DFT results

Sn₄AlNi₃La₂ (space group P4̄m2) was studied in r2SCAN, where its average volume per atom equals 21 Å³/atom.
Ga₂RuSc₅ (space group Pbam) was studied in r2SCAN, where its average volume per atom equals 20 Å³/atom.
Ca₂BaGe₃O₉ (space group P1̄) was studied in r2SCAN, where its average volume per atom equals 14 Å³/atom.
Within r2SCAN, PuOs3B2 (space group P6/mmm) is found to have an average volume per atom of 13 Å³/atom.